LAK + Boltzmann transport with a constant relaxation time predicts that Fe2P-type Pt2Ge (P-62m) (r²SCAN geometry) (remark: the same calculation in r2SCAN missed its lab check on Hall coefficients for a constant mean free path; the mean Hall coefficient's sign depends on the scattering that is assumed) has an ordinary weak-field Hall coefficient at 295 K (negative if electron-like) (field along a) of 2.92 ×10⁻¹⁰ m³/C, an ordinary weak-field Hall coefficient at 295 K (negative if electron-like) (field along c) of -5.91 ×10⁻¹⁰ m³/C and an ordinary weak-field Hall coefficient at 295 K (negative if electron-like) (averaged over directions) of -0.025 ×10⁻¹⁰ m³/C.
PBEsol + Boltzmann transport with a constant relaxation time gives Rh2LiSi2 (P4/mbm) (r²SCAN geometry) (remark: the same calculation in r2SCAN missed its lab check on Hall coefficients for a constant mean free path; the mean Hall coefficient's sign depends on the scattering that is assumed) an ordinary weak-field Hall coefficient at 295 K (negative if electron-like) (field along a) of 0.757 ×10⁻¹⁰ m³/C, an ordinary weak-field Hall coefficient at 295 K (negative if electron-like) (field along c) of -5.84 ×10⁻¹⁰ m³/C and an ordinary weak-field Hall coefficient at 295 K (negative if electron-like) (averaged over directions) of -1.44 ×10⁻¹⁰ m³/C.
r2SCAN + Boltzmann transport with electron-phonon scattering gives PtGe2 (Pnnm) (unit cell chosen so that c < a < b) (remark: this method missed its lab check on Hall coefficients for a constant mean free path) an ordinary weak-field Hall coefficient at 295 K (negative if electron-like) (field along a) of 7.39 ×10⁻¹⁰ m³/C, an ordinary weak-field Hall coefficient at 295 K (negative if electron-like) (field along b) of 6.14 ×10⁻¹⁰ m³/C, an ordinary weak-field Hall coefficient at 295 K (negative if electron-like) (field along c) of 5.06 ×10⁻¹⁰ m³/C, an ordinary weak-field Hall coefficient at 295 K (negative if electron-like) (averaged over directions) of 6.20 ×10⁻¹⁰ m³/C and a phonon-limited Hall mobility at 295 K (from the means over directions) of 23 cm²/(V s).
HSE06 + Boltzmann transport with a constant relaxation time gives In9Pt13 (C2/m) (r2SCAN-relaxed structure, b < c < a) (remark: the same calculation in r2SCAN missed its lab check on Hall coefficients for a constant mean free path; the mean Hall coefficient's sign depends on the scattering that is assumed) an ordinary weak-field Hall coefficient at 295 K (negative if electron-like) (averaged over directions) of 0.390 ×10⁻¹⁰ m³/C.
r2SCAN + spin-orbit coupling + Boltzmann transport with a constant mean free path gives In9Ni13 (C2/m) (r2SCAN-relaxed structure, b < c < a) (remark: the same calculation in r2SCAN missed its lab check) an ordinary weak-field Hall coefficient at 295 K (negative if electron-like) (averaged over directions) of -1.05 ×10⁻¹⁰ m³/C.
r2SCAN + Boltzmann transport with electron-phonon scattering predicts that tetragonal LaC2 (I4/mmm) (remark: this method missed its lab check on Hall coefficients for a constant mean free path) has an ordinary weak-field Hall coefficient at 295 K (negative if electron-like) (field along a) of -3.20 ×10⁻¹⁰ m³/C, an ordinary weak-field Hall coefficient at 295 K (negative if electron-like) (field along c) of -2.51 ×10⁻¹⁰ m³/C, an ordinary weak-field Hall coefficient at 295 K (negative if electron-like) (averaged over directions) of -2.97 ×10⁻¹⁰ m³/C and a phonon-limited Hall mobility at 295 K (from the means over directions) of 19 cm²/(V s).
r2SCAN + spin-orbit coupling + Boltzmann transport with a constant mean free path gives BaNi2Si2 (Cmcm) (r2SCAN structure, axes b < a < c) (remark: the same calculation in r2SCAN missed its lab check; the mean Hall coefficient's sign depends on the scattering that is assumed) an ordinary weak-field Hall coefficient at 295 K (negative if electron-like) (field along a) of -0.085 ×10⁻¹⁰ m³/C, an ordinary weak-field Hall coefficient at 295 K (negative if electron-like) (field along b) of 5.40 ×10⁻¹⁰ m³/C, an ordinary weak-field Hall coefficient at 295 K (negative if electron-like) (field along c) of -6.25 ×10⁻¹⁰ m³/C and an ordinary weak-field Hall coefficient at 295 K (negative if electron-like) (averaged over directions) of -0.309 ×10⁻¹⁰ m³/C.
PBEsol + Boltzmann transport with a constant relaxation time predicts that Ni2Lu3Ge3 (Cmcm) (r²SCAN geometry, a < b < c setting) (remark: the same calculation in r2SCAN missed its lab check on Hall coefficients for a constant mean free path; so anisotropic that a polycrystal's value can lie far from the mean) has an ordinary weak-field Hall coefficient at 295 K (negative if electron-like) (field along a) of -3.72 ×10⁻¹⁰ m³/C, an ordinary weak-field Hall coefficient at 295 K (negative if electron-like) (field along b) of 5.39 ×10⁻¹⁰ m³/C, an ordinary weak-field Hall coefficient at 295 K (negative if electron-like) (field along c) of 12.2 ×10⁻¹⁰ m³/C and an ordinary weak-field Hall coefficient at 295 K (negative if electron-like) (averaged over directions) of 4.64 ×10⁻¹⁰ m³/C.